1. Zn4Co2Ti5 (No. 139): DFT (r2SCAN) mean surface energy of the equilibrium shape 1.78 J/m², elongation of the equilibrium shape 1
2. Y2Se3 (R-3m), (0001) surface: r²SCAN+D4 surface energy 0.1 J/m2
3. InReTi2 (No. 123): DFT (r2SCAN) bulk modulus 155 GPa
4. MoLa2N3 (No. 71): DFT (r2SCAN) shear modulus 80 GPa, Young's modulus 205 GPa
5. Dy5CsS8 (No. 12), native S interstitial (S_i): the study of a defect in DD-RSH-CAM (with r²SCAN+rVV10's lattice and size correction) (remark: 4f levels left out) defect's donor level by DD-RSH-CAM, below the conduction-band bottom 2.43 eV, defect's acceptor level by DD-RSH-CAM, above the valence-band top 2.75 eV, defect's deepest level by DD-RSH-CAM, from the nearer band edge 1.20 eV
6. Sn4Pt2Li (No. 166), spin polarisation off: r²SCAN+rVV10 volume 20 Å³/atom
7. Co3Fe3Ge2 (No. 47): DFT (r2SCAN) volume 12 Å³/atom
8. Zn3RhCa2(10-11) (No. 166): DFT (r2SCAN) work function 2.6 eV
9. ZrCoGa5 (P4/mmm), (100) surface, no spin: DFT (PBEsol) surface energy 1.3 J/m2
10. ZrCs2O3 (No. 63): hybrid DFT (HSE06) calculated least direct gap 5.42 eV, calculated band gap with spin-orbit coupling 5.40 eV, density 5.13 g/cm³, energy above competing phases -57 meV/atom [expt.: density = 5.2 g/cm³ (orthorhombic, theoretical (X-ray) density)]
11. HgMgSeS (No. 160), N interstitial (N_i): the study of a defect (r²SCAN+rVV10, against HSE06's band edges) defect's formation energy in mid-gap, under the growth that favours it 3.61 eV, interstitial's formation energy in mid-gap, from its element 2.58 eV
12. C15b Ni4MgCa: DFT (r2SCAN) magnetic moment 0.2 μB/atom
13. CsCl-type PdLi(210): DFT (PBEsol) work function 3.8 eV
14. Al2SrTe2Se2(001) (No. 66): r²SCAN+rVV10 surface energy 0.4 J/m2
15. Hf5TiN5 (C2/m), (101) surface: DFT (r2SCAN) work function 2.7 eV
16. TiPbO4 (No. 109): derived from HSE06, and from the study of self-trapping (r²SCAN, with the carrier's self-interaction removed), with any spin-orbit correction calculated band gap, with any spin-orbit shift, less the depth of the self-trapped electron's level 1.84 eV
17. ZnPtBa (No. 194): DFT (r2SCAN) bulk modulus 58 GPa
18. CaCo2Si3 (Cmcm), (100) surface: RPA, on RPBE's structures adsorption energy of CO in the RPA -1.49 eV
19. Mo7Ca8Ba8SeF56 (No. 1): r²SCAN+U bulk modulus 49 GPa
20. HgBaSe2 (No. 26): G0W0@r²SCAN (with r²SCAN's spin-orbit coupling added) calculated excess of the least direct gap over the band gap by G0W0 with spin-orbit coupling 0.04 eV
21. zinc blende ZnSe (No. 216): DFT (r2SCAN) calculated least direct gap 1.87 eV [expt.: band gap = 2.58 eV (sphalerite, at Γ)]
22. PrSn3 (Pm-3m), (221) surface: r²SCAN+rVV10 surface energy 0.7 J/m2
23. Cu13Ge2(511) (No. 12): DFT (r2SCAN) work function 4.8 eV
24. CoTi2Se4 (C2/m): DFT (r2SCAN) volume 19 Å³/atom
25. Cu3BaSi2 (No. 12): revTPSS formation energy -0.2 eV/atom
26. MgCaO2 (No. 62): DFT (r2SCAN) volume 12 Å³/atom
27. PbY2S (No. 141): DFT (r2SCAN) bulk modulus 69 GPa
28. Li12ZnFe3H4P8O32 (No. 2): r²SCAN+U bulk modulus 79 GPa
29. Mo2In18SeO36 (No. 147): hybrid DFT (HSE06) calculated band gap 3.3 eV
30. perovskite SrHfS3 (Pnma): hybrid DFT (HSE06) calculated band gap 2.3 eV
31. Ho2MgGe2 (P4/mbm), (100) surface, another cut: DFT (r2SCAN) work function 3.9 eV
32. Bi2Ba5O2 (No. 62): DFT (r2SCAN) bulk modulus 35 GPa